Calculated properties

1. a Si dangling bond (backed by three N) with P in place of the Si near the interface of SiO2 on Si3N4 (model 2), 2.3 Å into the amorphous Si3N4 from interface 1: HISS (remark: one site in one model; the glass itself may hold the carrier; the same calculation in HSE06 missed its lab check) +1/0 CTL referenced to the VBM of amorphous Si3N4 0.60 eV